Simulation summary

crystal	space group	system	experiment	method	remark	result
rhombohedral Ga5N2PSb2	R3m	P = 10 GPa	-	DFT-LDA	-	density of electronic states g(E) within roughly 0.2 eV on either side of the Fermi level 0.258 states/eV per atom
triclinic SnZnGePAs	P1	under biaxial strain of -1% in the (001) plane	-	PET-OMAD-S (machine-learned potential)	-	volume per atom 21 Å^3/atom
tetragonal Ni4Pd3Mn	I4/mmm	-	-	PET-OMat-S (machine-learned potential)	without LO-TO splitting	highest-frequency Γ mode without LO–TO splitting 251 1/cm
monoclinic ordered MnAl1.5Ga1.5	P2/m	-	-	HISS	-	density of electronic states g(E) within roughly 0.2 eV on either side of the Fermi level 0.320 states/eV per atom; spin polarization near the Fermi level -18.55 %; maximum local spin moment 3.862 μ_B
Na3CrH6	C2/m	-1.5% biaxial strain in the (001) plane, other dimensions held	-	DFT (PBEsol)	-	onset of the high-absorption region (α ≥ 10/μm) 3.290 eV; 589 nm reflectivity 12.62 %; 589 nm refractive index 2.102; imaginary part of the refractive index at 589 nm 0.000; 193 nm refractive index 1.811; imaginary part of the refractive index at 193 nm 1.358
triclinic Mo2CuZnO8	P-1	P = 16 GPa	-	MGGAC	-	total magnetic moment per atom 0.1 μB per atom
orthorhombic CuCaSrN	Cmcm	-	-	r2SCAN meta-GGA	-	volume per atom 21 Å^3/atom
monoclinic NiAl	C2/m	under biaxial strain of -3% in the (001) plane	-	r2SCAN meta-GGA	-	density of electronic states g(E) within roughly 0.2 eV on either side of the Fermi level 0.353 states/eV per atom; strain energy 23.64 meV/atom; mean in-plane normal stress in the tension-positive convention -10.05 GPa
tetragonal CoTa4Nb5	P4/mmm	same cell size and shape as Nb5Mo4Co	-	DFT (PBEsol)	-	density of electronic states g(E) within roughly 0.2 eV on either side of the Fermi level 1.122 states/eV per atom
monoclinic VBaAs2O8	C2/m	P = 5 GPa	-	HSE06 hybrid DFT	-	total magnetic moment per atom 0.1 μB per atom
orthorhombic Sc2S2Te	Immm	-	-	AM05	-	directionally averaged hole effective mass (harmonic mean) 0.252 m_e
Pb3Cd3S2Se4	P-3m1	-	-	DFT (PBEsol)	doubtful: the gap is so narrow that the bands may be inverted	directionally averaged hole effective mass (harmonic mean) 0.235 m_e
InHf2C MAX phase	-	uniaxial [1-100] strain of -2%	-	DFT (PBEsol)	-	volume per atom 17 Å^3/atom
monoclinic ordered InSe1.25S0.75	Cm	Cm configuration, 44% heteroatomic pairs	-	r2SCAN meta-GGA	-	calculated E_g 0.6 eV
tetragonal NiPtSi	P4/nmm	-	-	rMS-RPBEl	-	volume per atom 13 Å^3/atom
rock-salt LiBr	Fm-3m	-	band gap = 7.95 eV (NaCl structure)	r2SCAN meta-GGA	-	calculated E_g 5.9 eV